Simulation summary

Crystal  Space group  Case  Functional  Remark  Result
Y4Al2O  -  (100) film, about 11 Å thick (on the ordered crystal's own axes), with In for the outermost Y  DFT-HSE06  -  work function 3.5 eV
HfPt₃S₈  C2/m, monoclinic  freestanding sheet, 2L  TASK  -  EA 5.0 eV
TaIrSi  Pnma, orthorhombic  neutral tantalum on the iridium site (Ta_Ir), 24 atoms per supercell  DFT-r2SCAN  -  average DOS within approximately ±0.4 eV of the Fermi level 0.374 states/eV per atom
Rb₂NaNbOF₅  I4mm, tetragonal  neutral missing fluorine atom (v_F) (2-fold site), 30 atoms per supercell  DFT-PBEsol  doubtful: the average over energy may be far from the value at the Fermi level itself, and can even change the other way  average DOS within approximately ±0.4 eV of the Fermi level 0.389 states/eV per atom
RbNbCl₆  R-3m, rhombohedral  (11-20) face, film 9.6 angstroms in thickness  DFT-PBEsol  -  IP 7.3 eV
Pt₅PdCu₆  P2/m, monoclinic  -  vdW-DF2  -  average DOS within approximately ±0.4 eV of the Fermi level 0.978 states/eV per atom
Pt6Ni5Al  C2/m  (100) surface, 19.4 Å film  DFT-PBEsol  -  net magnetization 0.4 μB per atom
ordered Ga₀.₅Al₀.₅BP₂  Cm, monoclinic  (010) face, film 3.5 angstroms in thickness  DFT-PBEsol  -  IP 5.7 eV
GdPdSb  P6₃mc, hexagonal  -  DFT-HSE06  -  theoretical electronic band gap 0.0 eV
PtNiAl₂  Fm-3m, cubic  -  DFT-r2SCAN  -  theoretical electronic band gap 0.0 eV
Mg₂Ga  P-62m, hexagonal  cadmium atom occupying a magnesium lattice site (Cd_Mg) (next to 6 Ga and 6 Mg), substituted fraction x = 1/24  SCAN  doubtful: it includes the strain energy of another functional's geometry  substitutional energy 0.0 eV
CuIn2AsTe2  I-4m2  (100) surface, 4.4 Å film  DFT-HSE06  -  EA 3.8 eV
NbWGe₄  C2/m, monoclinic  (110) face, film 6.2 angstroms in thickness  DFT (LDA)  -  average DOS within approximately ±0.2 eV of the Fermi level 0.631 states/eV per atom
Ca₂Zn₄AlGe₃  P-4m2, tetragonal  neutral germanium on the aluminum site (Ge_Al), 40-site supercell, all Δμ = 0 relative to the elemental phases  DFT-PBEsol  -  energy of formation 0.0 eV
Rb₂CaSn₂Se₄  C2/m, monoclinic  (010) face, film 6.2 angstroms in thickness  DFT-HSE06  doubtful: the cell's symmetry or starting geometry may have kept it from a lower structure  theoretical electronic band gap 2.3 eV
Hf₂Al  I4/mcm, tetragonal  (100) face, film 6.8 angstroms in thickness  DFT-PBEsol  -  surface energy γ 2.1 J m⁻²